Q: What does rev-vdW-DF2 give for a sheet of GeSb2Se4 (remark: doubtful)?
A: The electron affinity χ is 4.96 eV.